First-principles data

Task: estimate the r2SCAN+rVV10 result for KHgPaCl₆ in No. 163.
Answer: EFG Vzz (Hg) 1.82 ×10²¹ V/m² and ηQ(Hg) 0.00